DFT results

HgSnSeTe (P4/mmm) by PBEsol => density of states N(E) averaged over approximately E_F ± 0.2 eV 0.404 states/eV per atom, average v_F 6.252 10⁵ m/s